Simulation summary

According to PBEsol ΔSCF on r²SCAN+rVV10 geometries, an S atom (bonded to H and C, and to Hf of the surface; donating an H bond to O) of intact adsorbed EtSH on fluorinated monoclinic HfO2(001), with 7.6 bridging F per nm² (coverage 0.95 per nm²) (remark: its lab check passed, but had no case like this; one of several forms of this termination; the surface is metastable, as it has a lower form) has an E_B(S 2p3/2) (adsorbate-free surface E_vac = 0, calibrated to one experimental line) of 169.12 eV.
According to r²SCAN ΔSCF on r²SCAN+rVV10 geometries, a surface S atom (bonded to H and Zn; accepting an H bond from N, donating an H bond to S; level with the adsorbate-free surface's top heavy atom) beside reacted SiMe3(NMe2) (turned into C5H16NSi (with H from the slab, with no bond to the surface)) on zinc-blende ZnS(110), with one H2S for each top Zn, a third of them split into SH and H (coverage 0.82 per nm²) (remark: its lab check passed, but had no case like this; the surface is metastable, as it has a lower form; other products may be lower) has an E_B(S 2p3/2) (adsorbate-free surface E_vac = 0, calibrated to one experimental line) of 166.57 eV, a XPS chemical shift of S 2p3/2 from the substrate component of 0.21 eV, an initial-state part of BE(S 2p3/2) − BE(substrate S 2p3/2) of -0.44 eV and a final-state relaxation term in BE(S 2p3/2) − BE(substrate S 2p3/2) of 0.65 eV.
According to r²SCAN ΔSCF on r²SCAN+rVV10 geometries, an S atom (in F3S, which has no bond to the surface; bonded to 3 F) of reacted SF6 (split into F3S (with no bond to the surface) and 3 × F (on Cu)) on uncovered (100) face of copper (coverage 0.99 per nm²) (remark: its lab check passed, but had no case like this; other products may be lower; a charge-transfer final state, so the main line may lie higher) has a BE(S 2p3/2) relative to the Fermi edge with single-line experimental calibration of 168.65 eV.
According to r²SCAN ΔSCF on r²SCAN+rVV10 geometries, an S atom (in F3S; bonded to 3 F, and to O of the surface) of reacted SF4 (split into F3S (on O) and F (on Al)) on Al2O3(0001) (α phase, clean surface) (coverage 0.73 per nm²) (remark: its lab check passed, but had no case like this; other products may be lower; less sure, as electrons probably drifted into a level that the hole pulls down; functionals disagree widely) has an E_B(S 2p3/2) (adsorbate-free surface E_vac = 0, calibrated to one experimental line) of 174.97 eV.
At the HSE06 ΔSCF on r²SCAN+rVV10 geometries level, an S atom (in F4S, which has no bond to the surface; bonded to 4 F) of reacted SF6 (split into F4S (with no bond to the surface) and 2 × F (on Si)) on Si0.5Ge0.5(100) passivated with OH on the Si end and H on the Ge end of every dimer, switching sides from one dimer to the next in the row (coverage 0.82 per nm²) (remark: its lab check passed, but had no case like this; one random arrangement of the alloy; other products may be lower; less sure, as electrons probably drifted into a level that the hole pulls down; a charge-transfer final state, so the main line may lie higher) shows an E_B(S 2p3/2) (adsorbate-free surface E_vac = 0, calibrated to one experimental line) of 174.19 eV.
According to PBEsol ΔSCF on r²SCAN+rVV10 geometries, an S atom (bonded to H and C, and to Zn of the surface) of intact adsorbed EtSH on clean wurtzite ZnO(10-10) (coverage 0.75 per nm²) (remark: its lab check passed, but had no case like this; at best metastable, as a reacted form is lower) has an E_B(S 2p3/2) (adsorbate-free surface E_vac = 0, calibrated to one experimental line) of 169.51 eV.
According to r²SCAN ΔSCF on r²SCAN+rVV10 geometries, an S atom (in ClHSSb; bonded to H and Sb; accepting an H bond from O) of the adsorbed product of the step O-SbCl2* + H2S → O-SbCl(SH)* + HCl (earlier: SbCl3 binds at O-H and loses Cl as HCl) on α-cristobalite SiO2(101) surface with 4.9 single silanol groups per nm² (coverage 0.61 per nm²) (remark: its lab check passed, but had no case like this; the product may have lower forms; less sure, as electrons probably drifted into a level that the hole pulls down) has an E_B(S 2p3/2) (adsorbate-free surface E_vac = 0, calibrated to one experimental line) of 168.58 eV.
According to r²SCAN ΔSCF on r²SCAN+rVV10 geometries, an S atom (in C2H5S; bonded to C, and to 3 Ni of the surface) of reacted EtSH (split into C2H5S (on Ni) and H (on Ni)) on bare Ni(111) (coverage 1.20 per nm²) (remark: its lab check passed, but had no case like this; other products may be lower) has a BE(S 2p3/2) relative to the Fermi edge with single-line experimental calibration of 162.30 eV.